Calculated properties

aluminum vanadate (AlVO4) in I-4m2, (100)-oriented surface, film 3.7 angstroms in thickness / LDA / ionization energy: 8.1 eV
hexagonal cadmium telluride, (10-10)-oriented surface, film 16.2 angstroms in thickness / PBEsol / ionization energy: 5.3 eV; vs measured: CdTe (phase not stated): ionisation energy = 5.78 eV (p-type, quoted as hole affinity)
AgCu3O2 in Cmce, (110)-oriented surface, film 8.8 angstroms in thickness / PBEsol (remark: doubtful: the cells may differ in a second way, such as a distortion that only some of them made, so their differences needn't come from the stated change) / ionization energy: 5.3 eV
α-quartz germanium dioxide in P3121, (0001)-oriented surface, film 7.7 angstroms in thickness / r²SCAN+rVV10 / ionization energy: 8.7 eV